{"compound": "Cl-covered Si(001)-2×1", "system": "reaction GeH4(g) + Cl* → H* + GeH3Cl(g) (exchange with a surface group; the two bonds swap partners) at a surface Si atom, 2.36 nm² cell", "method": "r²SCAN+rVV10", "remark": "not checked against measurements", "energy of adsorption before reaction, with negative values for bound states [eV]": -0.11, "reaction energy ΔE, separated reactants → separated products [eV]": 0.25, "energy of the adsorbed products relative to the separated reactants, before desorption [eV]": 0.26, "desorption energy of the gaseous product [eV]": -0.01}
{"compound": "α-cristobalite SiO₂(101) with 4.9 single Si-OH groups per nm²", "system": "etch step (*NH)(*O)2SiF + H(g) → (*O)2SiHF + *NH• (H• breaking the Si-N back bond, from the Si side; NH in place of one of the site's O neighbours), 1.63 nm² cell", "method": "rev-vdW-DF2//r²SCAN+rVV10", "remark": "not checked against measurements", "energy of adsorption before the reaction step (negative if bound) [eV]": -0.07}